Computed values

delta-WN [P-6m2], (11-20) surface, 4.3 Å film by GGA-PBE → E$_{vac}$ − E$_F$ 4.4 eV; vs expt.: WN (phase not stated): work function = 5 eV
1T-TiSe2 [P-3m1], sheet, 2 layers by optB88-vdW → E$_{vac}$ − E$_F$ 5.6 eV
SnNi$_3$ [P6$_3$/mmc], (0001) facet, 8.4 Å film by GGA-PBEsol → E$_{vac}$ − E$_F$ 4.8 eV
Sb4S3Te3, neutral S-on-Sb antisite (next to 2 S and 4 Te) in a sheet, 20-atom cell by RPBE (remark: doubtful) → E$_{vac}$ − E$_F$ 5.8 eV
Si$_5$CGe$_4$ [R3m], (11-20) facet, 7.5 Å film by r²SCAN → E$_{vac}$ − E$_F$ 5.0 eV
MnO, (001) film, about 11 Å thick, with Mg for the outermost Mn by GGA-PBEsol → E$_{vac}$ − E$_F$ 2.3 eV
C54-TiSi$_2$, (100) facet, 7.2 Å film by GGA-PBE → E$_{vac}$ − E$_F$ 3.9 eV; vs expt.: TiSi2 (Fddd): work function = 3.95 eV
TiZrSi$_2$ [Pmn2$_1$], (100) facet, 7.5 Å film by r²SCAN → E$_{vac}$ − E$_F$ 3.7 eV
MoWN$_2$ [Imm2], (100) facet, 8.5 Å film by GGA-PBEsol → E$_{vac}$ − E$_F$ 4.5 eV
SnCoNb half-Heusler, (110) facet, 10.4 Å film by GGA-PBEsol → E$_{vac}$ − E$_F$ 4.4 eV
NiAg, (110) film, about 8 Å thick, with Cu for the outermost Ag by GGA-PBEsol → E$_{vac}$ − E$_F$ 4.9 eV
TiSe [Pnma], (010) facet, 5.1 Å film by GGA-PBEsol → E$_{vac}$ − E$_F$ 4.0 eV
Al, (110) film, about 10 Å thick, with Co for the outermost Al by GGA-PBEsol → E$_{vac}$ − E$_F$ 4.7 eV
BeSiCTe [R3m], sheet, 4 layers by PBE+D3(BJ) (remark: doubtful) → E$_{vac}$ − E$_F$ 4.9 eV
MoWGe$_2$Si$_2$ [C2/m], (100) facet, 4.0 Å film by GGA-PBE → E$_{vac}$ − E$_F$ 4.5 eV
SnAg$_3$P$_7$ [P2$_1$/m], (010) facet, 5.5 Å film by DFT-LDA → E$_{vac}$ − E$_F$ 5.6 eV
Al$_4$Mg [P-1], (010) facet, 14.1 Å film by GGA-PBEsol → E$_{vac}$ − E$_F$ 4.0 eV
AlMoTi$_2$ [Fm-3m], (110) facet, 8.9 Å film by GGA-PBEsol → E$_{vac}$ − E$_F$ 4.5 eV
L12 Zn$_3$Mn, (111) facet, 8.8 Å film by optB86b-vdW (remark: not the ground state) → E$_{vac}$ − E$_F$ 4.6 eV
TiSiGe [P2/c], (001) facet, 12.0 Å film by GGA-PBE → E$_{vac}$ − E$_F$ 4.6 eV
MnP-type NiSi [Pnma], (001) surface, 5.5 Å film by RPBE → E$_{vac}$ − E$_F$ 4.0 eV; vs expt.: NiSi (Pnma): work function = 4.82 eV
MoSiC$_2$ [P3m1], (11-20) facet, 4.6 Å film by r²SCAN → E$_{vac}$ − E$_F$ 4.6 eV
Sn$_2$PbAu$_2$Mg [R3m], (11-20) facet, 4.6 Å film by r²SCAN → E$_{vac}$ − E$_F$ 4.0 eV
Bi$_3$SbTe$_6$, point defect Sn$_{Bi}$ (site 2 of 3) in a sheet, 1 in 6 by GGA-PBEsol (remark: doubtful) → E$_{vac}$ − E$_F$ 4.9 eV